Simulation summary

Formula & Symmetry & Method & Maximum atom-resolved spin moment [μ_B] \\
\hline
HMnOI & Pmc21 & DSH & 4.681 \\